ωB97M-V/C-PCM//B3LYP-D4 gives Si–Si oxidation in SiF3–SiH2SiH3 (Si cluster model) by CH3COOOH(aq) (3 additional explicit water molecules, 1 M etchant, stepwise oxidation) (remark: this method missed its lab check) a G(reactant complex) − G(separated reactants) at 25 °C of 29.2 kJ mol⁻¹, a free energy of TS1 (Si–O formation with H transfer) relative to the isolated reactants at 25 °C of 38.2 kJ mol⁻¹, a G(adduct intermediate) − G(separated reactants) at 25 °C of 42.3 kJ mol⁻¹, a relative free energy of TS2 with respect to the isolated reactants (2 Si-O bonds formed, Si-Si and O-O bonds broken, at 25 °C) of 62.7 kJ mol⁻¹ and a ΔG of the product complex vs. separated reactants (25 °C) of -506.6 kJ mol⁻¹. ωB97M-V/C-PCM//B3LYP-D4 predicts that the aqueous etch step in which H3PO4 plus H3O⁺ breaks the Si-O bond of Si(OH)F2-OH (reactants plus 3 explicit H2O, preformed etchant complex conc. 1 M, associative mechanism) (remark: this method missed its lab check) has a G(reactant complex) − G(separated reactants) at 25 °C of 40.0 kJ mol⁻¹, a ΔG‡(TS1) vs. separated reactants (Si–O formation, 25 °C) of 54.8 kJ mol⁻¹, a ΔG for forming the first intermediate, an adduct, from the separate reactants at 25 °C of 32.4 kJ mol⁻¹, a relative free energy of the second transition structure (H transfer) at 25 °C, with the sum of the isolated reactants set to zero of 55.1 kJ mol⁻¹, a second-intermediate free energy referenced to the free reactants (adduct, 25 °C) of 49.4 kJ mol⁻¹ and a Gibbs free energy of TS3 (Si-O bond cleavage) relative to the separated reactants at 25 °C of 50.2 kJ mol⁻¹. ωB97M-V/C-PCM//B3LYP-D4 predicts that the cleavage of the Ge–Si bond by aqueous NH2O⁻ in the Ge(SiH3)3-SiH3 cluster model of SiGe (1 M etchant, +3 explicit H2O, direct reaction, no adduct formed) (remark: this method missed its lab check) has a G(reactant complex) − G(separated reactants) at 25 °C of 30.8 kJ mol⁻¹, a Gibbs energy with respect to the infinitely separated reactants of the intermediate with the bond cleaved and a new group attached to the centre at 25 °C of 113.1 kJ mol⁻¹, a Gibbs energy change from the separated reactants to transition state 2 (formation of the Ge–O bond accompanied by hydrogen transfer) at 25 °C of 132.5 kJ mol⁻¹ and a ΔG of the product complex vs. separated reactants (25 °C) of 51.8 kJ mol⁻¹. ωB97M-V/C-PCM//B3LYP-D4 gives water-induced Si–Ge bond scission in aqueous SiF3-Ge(SiH3)3 (a molecular model of SiGe) (associative mechanism, in pure water, 3 extra water molecules treated explicitly) (remark: this method missed its lab check) a G(reactant complex) − G(separated reactants) at 25 °C of 23.5 kJ mol⁻¹, a free energy of TS1 (Si–O formation with H transfer) relative to the isolated reactants at 25 °C of 53.6 kJ mol⁻¹, a ΔG for forming the first intermediate, an adduct, from the separate reactants at 25 °C of 24.1 kJ mol⁻¹, a ΔG_TS2 relative to the free reactants (Si-Ge breaking, T = 25 °C) of 77.0 kJ mol⁻¹, a ΔG(separated reactants → Int2) at 25 °C, with the bond cleaved and a new substituent on the central atom of 58.6 kJ mol⁻¹ and a ΔG of the product complex vs. separated reactants (25 °C) of -37.9 kJ mol⁻¹. ωB97M-V/SMD//B3LYP-D4 predicts that the aqueous cleavage of the Si-H bond of Si-H on the dimer of a nine-atom cage cut from Si(100) and capped with H (a cluster model of silicon) by acid hydrolysis with H3O⁺ (1 M etchant, +3 explicit H2O, direct reaction, no adduct formed) (remark: this method missed its lab check; probably too high, as the hydronium must stay beside the bond) has a G(reactant complex) − G(separated reactants) at 25 °C of 33.6 kJ mol⁻¹, a ΔG(separated reactants → TS) at 25 °C for Si–H rupture accompanied by Si–O formation and H transfer of 175.3 kJ mol⁻¹ and a ΔG of the product complex vs. separated reactants (25 °C) of -0.6 kJ mol⁻¹. ωB97M-V/SMD//B3LYP-D4 predicts that the aqueous reaction of OH⁻ and N(CH3)4⁺ with Si(NH2)(OH)2-NH2 (a model cluster for Si3N4) that breaks the Si–N bond (reactants plus 3 explicit H2O, preformed etchant complex conc. 1 M, associative mechanism) (remark: this method missed its lab check) has a G(reactant complex) − G(separated reactants) at 25 °C of -6.5 kJ mol⁻¹, a free energy of TS1 (Si–O formation with H transfer) relative to the isolated reactants at 25 °C of 48.9 kJ mol⁻¹, a ΔG for forming the first intermediate, an adduct, from the separate reactants at 25 °C of 19.0 kJ mol⁻¹, a relative free energy of the second transition structure (H transfer) at 25 °C, with the sum of the isolated reactants set to zero of 38.8 kJ mol⁻¹, a second-intermediate free energy referenced to the free reactants (adduct, 25 °C) of 1.8 kJ mol⁻¹ and a free energy of adduct intermediate IM3 with respect to the isolated reactants at 25 °C of 4.3 kJ mol⁻¹. ωB97M-V/C-PCM//B3LYP-D4 predicts that water-induced Si–O bond scission in aqueous Si(OH)3-OSi(OH)3 (a molecular model of SiO2) (associative mechanism, in pure water, 6 extra water molecules treated explicitly) (remark: this method missed its lab check) has a G(reactant complex) − G(separated reactants) at 25 °C of -14.2 kJ mol⁻¹, a ΔG for forming the first intermediate, an adduct, from the separate reactants at 25 °C of 41.5 kJ mol⁻¹, a second-intermediate free energy referenced to the free reactants (adduct, 25 °C) of 71.6 kJ mol⁻¹, a free energy of adduct intermediate IM3 with respect to the isolated reactants at 25 °C of 57.6 kJ mol⁻¹ and a ΔG of the product complex vs. separated reactants (25 °C) of 15.8 kJ mol⁻¹. DLPNO-CCSD(T)/CBS//B3LYP-D4 plus ωB97M-V/SMD solvation predicts that the aqueous cleavage of the Si-O bond of Si(SiH3)3-OH (a cluster model of silicon) by OH⁻ (3 further explicit waters, etchant at 1 mol/L, associative path) (remark: this method missed its lab check) has a G(reactant complex) − G(separated reactants) at 25 °C of -21.6 kJ mol⁻¹, a free energy of TS1 (Si–O formation with H transfer) relative to the isolated reactants at 25 °C of 41.4 kJ mol⁻¹, a G(adduct intermediate) − G(separated reactants) at 25 °C of 17.9 kJ mol⁻¹, a ΔG_TS2 relative to the free reactants (Si-O breaking, T = 25 °C) of 41.8 kJ mol⁻¹ and a ΔG of the product complex vs. separated reactants (25 °C) of -18.2 kJ mol⁻¹. ωB97M-V/C-PCM//B3LYP-D4 gives the aqueous cleavage of the Si-O bond of SiF3-OSi(OH)3 (a cluster model of SiO2) by HF (1 further explicit water, etchant at 1 mol/L, associative path) (remark: this method missed its lab check) a G(reactant complex) − G(separated reactants) at 25 °C of 27.9 kJ mol⁻¹, a free energy of TS1 (Si–F formation with H transfer) relative to the isolated reactants at 25 °C of 37.9 kJ mol⁻¹, a ΔG for forming the first intermediate, an adduct, from the separate reactants at 25 °C of 36.0 kJ mol⁻¹, a relative free energy of the second transition structure (H transfer) at 25 °C, with the sum of the isolated reactants set to zero of 39.8 kJ mol⁻¹ and a ΔG of the product complex vs. separated reactants (25 °C) of 39.2 kJ mol⁻¹. r2SCAN-D4/SMD//B3LYP-D4 predicts that the breaking of the germanium–germanium bond in GeH(GeH3)2-GeH3 (a molecular model of germanium) by the OH⁻ anion with the N(CH3)4⁺ cation in water (direct reaction with 1 M pre-associated etchant without forming an adduct, 3 extra explicit solvent waters) (remark: this method missed its lab check) has a G(reactant complex) − G(separated reactants) at 25 °C of 30.2 kJ mol⁻¹, a Gibbs energy with respect to the infinitely separated reactants of the intermediate with the bond cleaved and a new group attached to the centre at 25 °C of 82.8 kJ mol⁻¹, a relative free energy of the second transition structure (H transfer) at 25 °C, with the sum of the isolated reactants set to zero of 92.7 kJ mol⁻¹ and a ΔG of the product complex vs. separated reactants (25 °C) of 43.1 kJ mol⁻¹. ωB97M-V/SMD//B3LYP-D4 gives NH2O⁻ attack in aqueous solution that breaks the Si–Si bond of SiHF-Si on a (100)-type edge of a ten-atom silicon cage passivated with hydrogen (with 3 extra explicit water molecules and 1 M etchant, via an associative route) (remark: this method missed its lab check) a G(reactant complex) − G(separated reactants) at 25 °C of 12.6 kJ mol⁻¹, a ΔG for forming the first intermediate, an adduct, from the separate reactants at 25 °C of -46.3 kJ mol⁻¹, a Gibbs energy change from the separated reactants to transition state 2 (formation of the Si–O bond accompanied by hydrogen transfer) at 25 °C of 7.6 kJ mol⁻¹, a second-intermediate free energy referenced to the free reactants (adduct, 25 °C) of -17.6 kJ mol⁻¹, a ΔG of the third saddle point relative to separated reactants, breaking of the Si-Si bond, 25 °C of -16.8 kJ mol⁻¹ and a Gibbs free energy of intermediate 3 (bond cleaved, new group on the central atom) relative to the separated reactants at 25 °C of -41.6 kJ mol⁻¹. LC-ωPBE-D3(BJ)/SMD//B3LYP-D4 gives the aqueous cleavage of the Ge-S bond of Ge(OH)3-SGeH3 (a cluster model of sulfur-passivated germanium) by HF (with 3 extra explicit water molecules and 1 M etchant, via an associative route) (remark: this method missed its lab check) a G(reactant complex) − G(separated reactants) at 25 °C of 20.1 kJ mol⁻¹, a free energy of TS1 (Ge–F formation with H transfer) relative to the isolated reactants at 25 °C of 48.6 kJ mol⁻¹, a ΔG for forming the first intermediate, an adduct, from the separate reactants at 25 °C of 33.2 kJ mol⁻¹, a relative free energy of the second transition structure (H transfer) at 25 °C, with the sum of the isolated reactants set to zero of 70.2 kJ mol⁻¹ and a second-intermediate free energy referenced to the free reactants (adduct, 25 °C) of 61.4 kJ mol⁻¹. ωB97M-V/C-PCM//B3LYP-D4 predicts that the cleavage of the Si-H bond of SiH2(GeH3)-H (a cluster model of SiGe) by OH⁻ with N(CH3)4⁺ in aqueous solution (reactants plus 3 explicit H2O, preformed etchant complex conc. 1 M, associative mechanism) (remark: this method missed its lab check) has a G(reactant complex) − G(separated reactants) at 25 °C of 35.7 kJ mol⁻¹, a ΔG‡(TS1) vs. separated reactants (Si–O formation, 25 °C) of 36.1 kJ mol⁻¹, a ΔG for forming the first intermediate, an adduct, from the separate reactants at 25 °C of 0.8 kJ mol⁻¹, a ΔG_TS2 relative to the free reactants (Si-H breaking, T = 25 °C) of 58.5 kJ mol⁻¹, a ΔG(separated reactants → Int2) at 25 °C, with the bond cleaved and a new substituent on the central atom of 42.8 kJ mol⁻¹ and a ΔG of the product complex vs. separated reactants (25 °C) of -68.5 kJ mol⁻¹. ωB97M-V/SMD//B3LYP-D4 gives the aqueous cleavage of the Si-H bond of Si(OH)-H on an edge of a ten-atom cage cut from silicon and capped with H, as on a (100) face (a cluster model of silicon) by HF2⁻ with NH4⁺ (direct reaction with 1 M pre-associated etchant without forming an adduct, 3 extra explicit solvent waters) (remark: this method missed its lab check) a G(reactant complex) − G(separated reactants) at 25 °C of 23.6 kJ mol⁻¹, a free energy change at 25 °C from the separate reactants to the transition state for Si-F bond making, Si-H bond breaking and 2 H transfers of 94.9 kJ mol⁻¹ and a ΔG of the product complex vs. separated reactants (25 °C) of -64.3 kJ mol⁻¹. DLPNO-CCSD(T)/CBS//B3LYP-D4 plus ωB97M-V/SMD solvation gives the reaction of SiH2F-SiH3 with H2O2/NH3 in water (Si-Si bond oxidation, silicon cluster model) (multi-step oxidation pathway, 3 extra explicit waters, 1 mol L⁻¹ pre-associated etchant) (remark: this method missed its lab check) a G(reactant complex) − G(separated reactants) at 25 °C of 27.0 kJ mol⁻¹, a Gibbs free energy of the first transition state (Si-O bond formation and 2 H transfers) relative to the separated reactants at 25 °C of 44.2 kJ mol⁻¹, a G(adduct intermediate) − G(separated reactants) at 25 °C of 6.9 kJ mol⁻¹, a ΔG‡ of TS2 for Si–O formation with Si–Si cleavage, O–O cleavage and H transfer at 25 °C, measured from the separated reactants of 27.6 kJ mol⁻¹ and a ΔG of the product complex vs. separated reactants (25 °C) of -529.4 kJ mol⁻¹. PBE0-D3(BJ)/SMD//B3LYP-D4 predicts that the aqueous Si(OSiH3)F2-OSiH3 + F⁻ reaction (Si–O cleavage, SiO2 cluster model) (with 2 extra explicit water molecules and 1 M etchant, via an associative route) (remark: this method missed its lab check) has a G(reactant complex) − G(separated reactants) at 25 °C of 38.9 kJ mol⁻¹, a ΔG for forming the first intermediate, an adduct, from the separate reactants at 25 °C of -17.1 kJ mol⁻¹, a ΔG_TS2 relative to the free reactants (Si-O bond forming, T = 25 °C) of 14.9 kJ mol⁻¹, a second-intermediate free energy referenced to the free reactants (adduct, 25 °C) of 13.4 kJ mol⁻¹, a ΔG(separated reactants → TS3) at 25 °C with 2 H transfers in TS3 of 44.1 kJ mol⁻¹ and a free energy of adduct intermediate IM3 with respect to the isolated reactants at 25 °C of 35.1 kJ mol⁻¹. ωB97M-V/SMD//B3LYP-D4 predicts that oxidation of the Si-H bond of SiH2(GeH3)-H (SiGe cluster model) by H2O2(aq) with HF(aq) (multi-step oxidation pathway, 3 extra explicit waters, 1 mol L⁻¹ pre-associated etchant) (remark: this method missed its lab check) has a G(reactant complex) − G(separated reactants) at 25 °C of 26.0 kJ mol⁻¹, a Gibbs free energy of the first transition state (Si-O bond formation and 4 H transfers) relative to the separated reactants at 25 °C of 113.7 kJ mol⁻¹, a G(adduct intermediate) − G(separated reactants) at 25 °C of 106.7 kJ mol⁻¹, a G(TS2) − G(separated reactants) at 25 °C (TS2: H–O formation, Si–H and O–O cleavage) of 141.0 kJ mol⁻¹ and a ΔG of the product complex vs. separated reactants (25 °C) of -396.0 kJ mol⁻¹. LC-ωPBE-D3(BJ)/SMD//B3LYP-D4 gives the cleavage of the Si–Ge bond by aqueous HF2⁻ in the Si(GeH3)(SiH3)(OH)-GeH3 cluster model of SiGe (with 3 extra explicit water molecules and 1 M etchant, via an associative route) (remark: this method missed its lab check) a G(reactant complex) − G(separated reactants) at 25 °C of 21.9 kJ mol⁻¹, a Gibbs free energy of the first transition state (Si-F bond formation and 2 H transfers) relative to the separated reactants at 25 °C of 64.8 kJ mol⁻¹, a ΔG for forming the first intermediate, an adduct, from the separate reactants at 25 °C of 50.4 kJ mol⁻¹, a ΔG(separated reactants → Int2) at 25 °C, with the bond cleaved and a new substituent on the central atom of 68.5 kJ mol⁻¹ and a ΔG of the product complex vs. separated reactants (25 °C) of -61.3 kJ mol⁻¹. r2SCAN-D4/SMD//B3LYP-D4 predicts that the aqueous ScCl2(H2O)-NHSc(OH)2(H2O) + F⁻ reaction (Sc–N cleavage, ScN cluster model) (pathway with the entering group first bound to the metal, at 1 M etchant with 3 more explicit waters) (remark: this method missed its lab check; includes the metal's uptake of water; the metal may hold too few waters; forms with a further bridge, which can be much lower, were left out) has a G(reactant complex) − G(separated reactants) at 25 °C of -84.2 kJ mol⁻¹, a ΔG‡(TS1) vs. separated reactants (Sc–F formation, 25 °C) of -55.4 kJ mol⁻¹, a Gibbs energy with respect to the infinitely separated reactants of the intermediate with the bond intact and a new group other than water coordinated to the metal at 25 °C of -110.7 kJ mol⁻¹, a ΔG(TS2, Sc–N cleavage + H transfer) vs. separated reactants at 25 °C of -60.0 kJ mol⁻¹ and a ΔG of the product complex vs. separated reactants (25 °C) of -171.2 kJ mol⁻¹. ωB97M-V/SMD//B3LYP-D4 predicts that the aqueous reaction of OH⁻ and N(CH3)4⁺ with Si(NHSiH3)2(NH2)-NH2 (a model cluster for Si3N4) that breaks the Si–N bond (reactants plus 3 explicit H2O, preformed etchant complex conc. 1 M, associative mechanism) (remark: this method missed its lab check) has a G(reactant complex) − G(separated reactants) at 25 °C of 21.6 kJ mol⁻¹, a ΔG‡(TS1) vs. separated reactants (Si–O formation, 25 °C) of 50.1 kJ mol⁻¹, a ΔG for forming the first intermediate, an adduct, from the separate reactants at 25 °C of 25.7 kJ mol⁻¹, a second-intermediate free energy referenced to the free reactants (adduct, 25 °C) of 11.6 kJ mol⁻¹, a Gibbs free energy of TS3 (Si-N bond cleavage) relative to the separated reactants at 25 °C of 13.8 kJ mol⁻¹ and a ΔG of the product complex vs. separated reactants (25 °C) of -52.0 kJ mol⁻¹. PBE0-D3(BJ)/SMD//B3LYP-D4 predicts that the cleavage of the Si–O bond by aqueous HF2⁻ in the Si(OH)2F-OSiH3 cluster model of SiO2 (with 4 extra explicit water molecules and 1 M etchant, via an associative route) (remark: this method missed its lab check) has a G(reactant complex) − G(separated reactants) at 25 °C of 3.9 kJ mol⁻¹, a ΔG‡(TS1) vs. separated reactants (Si–F formation, 25 °C) of 27.2 kJ mol⁻¹, a ΔG for forming the first intermediate, an adduct, from the separate reactants at 25 °C of 7.0 kJ mol⁻¹, a second-intermediate free energy referenced to the free reactants (adduct, 25 °C) of 32.9 kJ mol⁻¹, a Gibbs free energy of TS3 (Si-O bond cleavage) relative to the separated reactants at 25 °C of 35.3 kJ mol⁻¹ and a ΔG of the product complex vs. separated reactants (25 °C) of -3.4 kJ mol⁻¹. LC-ωPBE-D3(BJ)/SMD//B3LYP-D4 predicts that the aqueous AlCl2(H2O)-NHAl(OH)2(H2O) + F⁻ reaction (Al–N cleavage, AlN cluster model) (pathway with the entering group first bound to the metal, at 1 M etchant with 3 more explicit waters) (remark: this method missed its lab check; includes the metal's uptake of water; the metal may hold too few waters; forms with a further bridge, which can be much lower, were left out) has a G(reactant complex) − G(separated reactants) at 25 °C of -14.4 kJ mol⁻¹, a Gibbs free energy of the first transition state (Al-F bond formation and 2 H transfers) relative to the separated reactants at 25 °C of 19.6 kJ mol⁻¹, a Gibbs energy with respect to the infinitely separated reactants of the intermediate with the bond intact and a new group other than water coordinated to the metal at 25 °C of -36.1 kJ mol⁻¹, a ΔG_TS2 relative to the free reactants (Al-N breaking, T = 25 °C) of 23.8 kJ mol⁻¹ and a ΔG of the product complex vs. separated reactants (25 °C) of -62.1 kJ mol⁻¹. LC-ωPBE-D3(BJ)/SMD//B3LYP-D4 predicts that the aqueous cleavage of the Si-O bond of Si(NH2)2(OH)-OSiH3 (a cluster model of silicon oxynitride) by HF with H3PO4 (3 further explicit waters, etchant at 1 mol/L, its parts already together, associative path) (remark: this method missed its lab check) has a G(reactant complex) − G(separated reactants) at 25 °C of -9.0 kJ mol⁻¹, a ΔG for forming the first intermediate, an adduct, from the separate reactants at 25 °C of -51.1 kJ mol⁻¹, a relative free energy of the second transition structure (H transfer) at 25 °C, with the sum of the isolated reactants set to zero of -49.2 kJ mol⁻¹, a second-intermediate free energy referenced to the free reactants (adduct, 25 °C) of -84.8 kJ mol⁻¹, a G_rel of the 3rd TS (Si-O bond-forming step, T = 25 °C, zero at separated reactants) of -41.5 kJ mol⁻¹ and a free energy of adduct intermediate IM3 with respect to the isolated reactants at 25 °C of -80.7 kJ mol⁻¹. ωB97M-V/C-PCM//B3LYP-D4 gives the aqueous cleavage of the Zn-O bond of Zn(OH)(H2O)2-OIn(OH)2(H2O) (a cluster model of an oxide of In, Ga, Zn or Sn, such as IGZO or ITO) by water (extra explicit H2O: 3, medium: pure water, reaction: hydrolysis) (remark: this method missed its lab check; includes the metal's uptake of water; the metal may hold too few waters; forms with a further bridge, which can be much lower, were left out) a G(reactant complex) − G(separated reactants) at 25 °C of -34.7 kJ mol⁻¹, a free energy barrier to Zn–O bond breaking measured from the isolated reactants at 25 °C of 5.4 kJ mol⁻¹ and a ΔG of the product complex vs. separated reactants (25 °C) of -4.0 kJ mol⁻¹.